Calculated properties

## C4MoNbW2 (Pmm2, #25)
MACE-MPA-0 (machine-learned potential) results
ΔHf: -0.1 eV atom⁻¹

## ordered Ba0.5Sr0.5GeO3 (P4/mmm, #123)
DFT (r2SCAN) results
ΔHf: -2.4 eV atom⁻¹